Formula & Space group & Case & Method & Remark & Result \\
\hline
Mo$_3$B$_2$ & P4/mbm & - & PBEsol & not checked against measurements & a-axis ρ₀λ figure of merit in the constant-mean-free-path approximation 7.99 ×10⁻¹⁶ Ω m²; ρ₀λ product along c (constant mean free path approximation) 11.1 ×10⁻¹⁶ Ω m²; orientation-averaged ρ₀λ figure of merit in the constant-mean-free-path approximation 8.82 ×10⁻¹⁶ Ω m² \\
monoclinic ZrO$_2$ & - & interstitial ruthenium, chemical potentials referenced to the elemental phases & HSE06 & a lower state may be missing; an unsure finite-size correction; a hybrid suits this metal reservoir poorly; not checked against measurements & E$_{form}$ at the VBM (q = +5) -5.62 eV \\
C & Fd$\bar{3}$m & substitutional chlorine atom, charge +2, spin 1/2, about C3v symmetry, nucleus: Cl with 4 C at 1.73 to 2.05 Å, part of the defect, 2.05 Å from the atom with the most spin & r²SCAN on HSE06 geometries & - & ³⁵Cl quadrupole coupling constant 56.9 MHz; net unpaired spin inside the atomic Voronoi polyhedron 0.189 electrons \\
O-loss channel forming WCl$_2$⁻ in DEA to gaseous WOCl$_2$ & - & - & ωB97M-V//ωB97X-D3(BJ) & not checked against measurements; a ground state's spin is unsure & minimum energy thermochemically required for the reaction at 0 K 5.43 eV \\
hydroxylated α-Al2O3(0001), with 15.3 bridging OH per nm², after replacing 10.2 OH per nm² by F & - & 1.37 nm² cell & HSE06//r²SCAN+rVV10 & - & E$_v$ of the slab's upper half relative to E$_{vac}$ -9.15 eV; lowest empty level of the top half of the slab, measured from vacuum -0.85 eV \\
the aqueous equilibrium [Pt(OH)6]²⁻ + Cl⁻ + H⁺ ⇌ [PtCl(OH)5]²⁻ + H2O & - & - & ωB97M-V/SMD//B3LYP-D4 with 12 explicit outer waters plus a DLPNO-CCSD(T) correction found without them & not checked against measurements, and ωB97M-V/SMD's mean absolute error on binding constants is 1.8 log units & logarithmic equilibrium constant log K at 25 °C 8.2 \\
NMe3 adsorbed on bare TiN(100) & - & coverage 0.86 per nm², intact & r²SCAN+rVV10 & this method missed its lab check & adsorption energy, negative when adsorption is favourable -1.12 eV \\
otherwise uncovered silicon (001) surface with 2×1 periodicity & - & reaction AsH2* → AsH* + H* (decomposition of an adsorbed fragment; the group's H moves to a surface Si atom that is two bonds from its site, and its As atom bonds to a surface Si atom that is two bonds from its site) at the two atoms of one dimer (Si-AsH2 and Si-H), 2.36 nm² supercell & rev-vdW-DF2//r²SCAN+rVV10 & not checked against measurements; a bare dimer is flat rather than buckled in some state; its electronic state is in doubt & reaction energy (ΔE$_{rxn}$) -0.44 eV \\
slab of Si$_{0.5}$Ge$_{0.5}$(100)-(2×1) with each dimer atom's dangling bond saturated by one H and a further 6.5 O atoms adsorbed per nm² & - & removal of one surface atom as GeH(g), 1.23 nm² supercell & r²SCAN+rVV10 & not checked against measurements; a rebuilt layer, which a real surface needn't reach; an upper bound; one random arrangement of the alloy & energy cost of removal at the easiest site found, with any ligands abstracted from the surface 4.83 eV \\
GeO2 on Ge(110) & - & Ge atom (bonded to 4 Ge at 2.45 to 2.48 Å; 0.8 Å into the Ge from the interface) in a stack & PBEsol ΔSCF on HSE06 geometries & atoms' shifts narrowly missed their lab check; one small model of the interface & Ge 2p core-level shift with respect to the mean binding energy in the germanium interior 0.07 eV; initial-state shift ΔE$_B$ of the Ge 2p level relative to its mean in the interior of the germanium -0.01 eV; core-hole screening contribution to the Ge 2p shift with respect to the average line inside the elemental germanium 0.08 eV \\
α-cristobalite SiO$_2$(101) surface with 4.9 single silanol groups per nm² & - & band of the bend of OH bonded to Si (the lower in wavenumber of 2 such; one mode per cell) at the reacting site after the step O-HfCl3* + NH3 → O-HfCl2(NH2)* + HCl (earlier: HfCl4 binds at O-H and loses Cl as HCl), 1.6 nm² surface cell & PBEsol & not checked against measurements; the product may have lower forms; less sure, as it couples to atoms that were held; rough, from few k-points & in-plane IR intensity per cell (x + y) 5.6 km/mol \\
amorphous indium zinc oxide with an atomic In:Zn ratio of 5:1 & - & O atom (bonded to 3 In; 2.82 Å from the defect) at an O vacancy (charge +2; the missing O was bonded to 3 In; nearest metals In at 2.0 Å, In at 2.3 Å, In at 2.7 Å, In at 3.2 Å and In at 3.3 Å) & HSE06 on r²SCAN geometries & such values missed their lab check; a learned potential made the glass; the sign means little, as η is near 1 & ¹⁷O quadrupolar coupling constant C_Q 2.87 MHz \\
SrCu$_2$Si$_2$ & I4/mmm & r2SCAN lattice parameters and atomic positions & r²SCAN + spin-orbit coupling & - & areal ballistic conductance for transport normal to the (001) plane 0.663 ×10¹⁵ S/m²; areal ballistic conductance for transport normal to the (100) plane 0.567 ×10¹⁵ S/m²; areal ballistic conductance for transport normal to the (110) plane 0.552 ×10¹⁵ S/m²; areal ballistic conductance for transport normal to the (101) plane 0.586 ×10¹⁵ S/m²; areal ballistic conductance for transport normal to the (111) plane 0.563 ×10¹⁵ S/m² \\
clean (110)-oriented NiAl surface & - & Mo atom (bonded to 6 F, and to Ni of the surface) of intact adsorbed MoF6, surface coverage 1.08 nm⁻² & PBEsol ΔSCF on r²SCAN+rVV10 geometries & not checked against measurements; partly dissociated, with a bond stretched by over 18%; about the mean of a spin-split line; less sure for a transition metal in a compound & Mo 3d5/2 binding energy shift relative to Mo bonded to 6 F in gas-phase MoF$_6$, with the work function of the adsorbate-free surface added -8.16 eV \\
amorphous InGaZnO4 with 6.9 OH per nm² & - & reaction [C4H9S]* + HfCl4 → Cl* + [C4H9S]HfCl3 at a full inhibitor layer of butanethiol (bound by BuSH + OH* → C4H9S* + H2O; 5.2 per nm²), less one molecule per cell,, 1.16 nm² cell, gas at 10 Pa & transition-state theory on rev-vdW-DF2//r²SCAN+rVV10 & not checked against measurements; from a constrained structure, not a true saddle; one patch of a glass that a learned potential made; the products lie above the transition state; the slab has a lower form; the top may be a constrained point on the way into the layer; with estimated vibrations & decadic logarithm of the rate coefficient in s⁻¹ for reaction out of the adsorbed state at 250 °C 7.4 \\
tetragonal (P42/nmc) HfO2 with Y on 6.25% of the cation sites and compensating vacancies on 1.56% of the O sites & - & clamped to the polar phase's (111) plane at +2% biaxial strain, in its own lowest orientation, one quasi-random Hf30Y2O63 cell & PBEsol & not checked against measurements; the tetragonal cell is distorted, and is tetragonal only on average & average ion-clamped dielectric constant ε$_∞$ 5.04 \\
orthorhombic Mo$_2$C & - & crystal structure from r2SCAN, cell edges a, c, b in order of increasing length & PBEsol & - & areal ballistic conductance for transport normal to the (001) plane 0.752 ×10¹⁵ S/m²; areal ballistic conductance for transport normal to the (100) plane 0.741 ×10¹⁵ S/m²; areal ballistic conductance for transport normal to the (010) plane 0.589 ×10¹⁵ S/m²; areal ballistic conductance for transport normal to the (110) plane 0.706 ×10¹⁵ S/m²; areal ballistic conductance for transport normal to the (101) plane 0.764 ×10¹⁵ S/m²; areal ballistic conductance for transport normal to the (011) plane 0.697 ×10¹⁵ S/m² \\
bare Cu(111) & - & reaction [C4H9S]* + RuCp2 → C5H5* + [C4H9S]Ru(C5H5) (RuCp2 = bis(cyclopentadienyl)ruthenium) at a full inhibitor layer of butanethiol (bound by BuSH → C4H9S* + ½ H2; 6.1 per nm²), 1.48 nm² cell, gas at 10 Pa & transition-state theory on r²SCAN+rVV10 & not checked against measurements; a surface atom is drawn up, over an unknown barrier; an inhibitor lifts off the surface, over an unknown barrier; from a constrained structure, not a true saddle; its electronic state is in doubt; the final products' energy is unknown; with estimated vibrations & log10 of the net rate per site in s⁻¹ at 150 °C, for this reaction in the absence of competing ones -60.2; log10 of the net rate per site in s⁻¹ at 250 °C, for this reaction in the absence of competing ones -48.6; log10 of the net rate per site in s⁻¹ at 350 °C, for this reaction in the absence of competing ones -40.8 \\
wurtzite AlN with a Sc cation site fraction of 25% and every dopant column along c fully occupied & - & σ = 0, Al$_{36}$Sc$_{12}$N$_{48}$ cell, uniform +P → layered hexagonal → −P switching & r²SCAN+rVV10 & this method missed its lab check; real films switch at far lower fields & forward-switching intrinsic E$_c$, from the steepest gradient of the energy–polarization path 20.1 MV/cm; backward-switching intrinsic E$_c$, from the steepest gradient of the energy–polarization path 20.1 MV/cm \\
Si-N bond breaking by OH⁻(aq) in SiBN modeled as a Si(NH$_2$)$_3$-NHBH$_2$ cluster & - & explicit solvation by 3 further H2O, 1 mol dm⁻³ etchant, by an associative mechanism & ωB97M-V/SMD//B3LYP-D4 & this method missed its lab check; the change with temperature is unreliable; ωB97M-V's Si-N barriers are far below those from measured etch rates & ΔG‡ at 80 °C (maximum rise in G from the reactants or any prior minimum) 80.3 kJ/mol; log10 of the reaction rate per bond in 1/s from the Eyring equation at 80 °C with 1 M etchant 1.0 \\
chromium–tellurium neutral-atom pair in isolation & - & lowest-lying state found, central collision (b = 0), energy in the centre-of-mass frame & scalar-relativistic ωB97M-V & not checked against measurements & minimum approach distance at an energy of 1000 eV 0.615 Å; minimum approach distance at an energy of 3000 eV 0.4356 Å \\
amorphous oxide with a metal composition of In:Ga:Zn = 4:1:1 & - & O atom (bonded to 1 In, 1 Ga and 2 Zn; 3.80 Å from the defect) at an O vacancy holding one H (charge +1; as H on metal; the missing O was bonded to 2 In, 1 Ga and 1 Zn; nearest metals In at 2.1 Å, Ga at 2.1 Å, In at 2.2 Å, Zn at 2.4 Å and Zn at 3.4 Å) & HSE06 on r²SCAN geometries & such values missed their lab check; a learned potential made the glass & ¹⁷O quadrupolar coupling constant C_Q 2.29 MHz \\
gas-phase dissociative ionization e⁻ + SiCl2(OSiMe3) → SiCl(OSiMe3)⁺ + Cl + 2 e⁻ & - & - & B2GP-PLYP-D3(BJ)//ωB97X-D3(BJ) & not checked against measurements & minimum energy thermochemically required for the reaction at 0 K 11.40 eV \\
N-for-O substitution at a (11$\bar{2}$0)-plane 180° domain wall in the R3c phase of LiNbO$_3$ & - & Y wall, defect charge -1, fractional position (0.625, 0.875, 0.25) in the non-polar parent's rhombohedral cell, areal density one defect per 82 Å² & LDA on r²SCAN+rVV10 geometries & not checked against measurements; the two domains differ here, though by symmetry they shouldn't; uncorrected for its images' field, which can attract the wall & E$_b$ to the domain wall (positive if attractive) -0.008 eV; absolute energy difference between the two domains 0.029 eV \\
the reaction COH* → OH* + C* on Pt(111) & - & - & harmonic transition-state theory on optB88-vdW//rev-vdW-DF2 & the same calculation in rev-vdW-DF2 missed its lab check on barriers & log₁₀ of the forward rate constant k$_f$ (s⁻¹) at 200 °C -8.4; log₁₀ of the forward rate constant k$_f$ (s⁻¹) at 300 °C -4.7; log₁₀ of the forward rate constant k$_f$ (s⁻¹) at 400 °C -2.1; log10(k$_{rev}$/s⁻¹) at 300 °C, per site at unit coverages 7.0 \\
the reaction Rh(MeCp)(chd)* + H* → Rh(chd)* + MeCpH* on Rh(111) & - & MeCpH: 1-methylcyclopentadiene, chd: 1,3-cyclohexadiene & RPBE//rev-vdW-DF2 & this method puts whole depositions too far uphill & reaction energy at infinite separation of the adsorbed species -1.17 eV \\
hydroxylated monoclinic HfO2(-111), with 2.3 terminal OH and 2.3 bridging OH per nm² & - & O atom (in C6H15O3Si; bonded to C and Si, and to Hf of the surface; one of 2 alike) of the adsorbed product of the step O-H* + Si(OEt)4 → O-Si(OEt)3* + EtOH, coverage 0.76 per nm² & HSE06 ΔSCF on r²SCAN+rVV10 geometries & not checked against measurements; the product may have lower forms & O 1s binding energy shift vs. O bound to C and Si in gaseous Si(OEt)4 -0.34 eV \\
β-Si$_3$N$_4$(0001) surface terminated with 6.0 OH nm⁻² and 6.0 NH nm⁻² & - & reaction O-H* + HfCl4 → O-HfCl3* + HCl at a full inhibitor layer of (dimethylamino)trimethylsilane (bound by SiMe3(NMe2) + H* → SiC3H9* + C2H7N; 2.0 per nm²), less one molecule per cell,, 10 Pa gas pressure, 1.50 nm² cell & transition-state theory on rev-vdW-DF2//r²SCAN+rVV10 & not checked against measurements; from a constrained structure, not a true saddle; the slab has a lower form; with estimated vibrations & log10 of the net rate per site in s⁻¹ at 150 °C, for this reaction in the absence of competing ones -4.2; log10 of the net rate per site in s⁻¹ at 250 °C, for this reaction in the absence of competing ones -0.9; log10 of the net rate per site in s⁻¹ at 350 °C, for this reaction in the absence of competing ones 0.1 \\
gas-phase reaction MnCp(CO)2(NCMe) → MnCp(CO)(NCMe) + CO & - & NCMe: acetonitrile & CCSD(T)//PBE0-D3(BJ) & - & enthalpy of bond dissociation at 298 K 184.3 kJ/mol \\
(Li, B)-codoped w-ZnO with Li on 25% and B on 25% of cation sites & - & σ = 0, single SQS configuration, Zn$_{24}$Li$_{12}$B$_{12}$O$_{48}$ & r2SCAN & not checked against measurements & unit-cell edge length a 3.076 Å; lattice constant c 4.955 Å \\
gaseous Mo(PhEt)2 & - & name: bis(ethylbenzene)molybdenum & binary-encounter-Bethe (BEB) theory on Hartree-Fock orbitals with an ωB97M-V threshold & not checked against measurements; Hartree-Fock's electronic state may differ from DFT's & k$_{iz}$ (Maxwellian, T$_e$ = 2 eV) 8.2e-15 m³/s; k$_{iz}$ (Maxwellian, T$_e$ = 3 eV) 3e-14 m³/s; k$_{iz}$ (Maxwellian, T$_e$ = 5 eV) 1.1e-13 m³/s; k$_{iz}$ (Maxwellian, T$_e$ = 10 eV) 3.9e-13 m³/s \\
the reaction MoO2Cl2* → MoOCl2* + O* on Si-terminated tetragonal MoSi2(112) precovered with 16.9 Si per nm² & - & 1.24 nm² cell & optB88-vdW//rev-vdW-DF2 & the same calculation in rev-vdW-DF2 missed its lab check on clean surfaces' barriers; the surface itself rearranges; the layer rearranges into a lower form than its reference; the layer has a lower arrangement that the search missed; the saddle has no imaginary mode on a rigid slab; counts from the reactant's rearranged layer; the top may be too high, as its layer is in a higher form than the reactant's; the saddle is mainly another motion than the bond's breaking; further bonds break past the saddle & forward activation barrier from the adsorbed reactant 0.26 eV \\